Q: What does GLLB-SC give for TeSe2 in Ama2?
A: The calculated energy gap at the GLLB-SC level is 1.84 eV.

Task: estimate the GLLB-SC result for Ca2AsI in R-3m.
Answer: calculated energy gap at the GLLB-SC level 3.16 eV